## β-silicon nitride, initial structure: P63
GGA-PBE results
remark: doubtful: it includes the strain energy of another functional's geometry
energy per atom referenced to the P63/m structure: -0.01 meV atom⁻¹